Simulation summary

We ran rev-vdW-DF2 on a bilayer of GaSe-type GaInSe2 (Se-Ga-In-Se from the bottom) on GaSe-type GaInSe2 (Se-In-Ga-Se from the bottom) in AbbA CbbC stacking (site order: bottom to top, uppercase = anion) (remark: not checked against measurements) and found that its interlayer shear mode of rigid layers is 15.1 cm-1 and its interlayer breathing mode of rigid layers is 22.8 cm-1.
We ran optB86b-vdW on a bilayer of H-WSeTe (Te-W-Se from the bottom) on H-WSeTe (Se-W-Te from the bottom) in AbA BaB stacking (sites lettered from the bottom, anions in capitals) (remark: not checked against measurements) and found that its interlayer shear mode of rigid layers is 17.5 cm-1 and its interlayer breathing mode of rigid layers is 24.6 cm-1.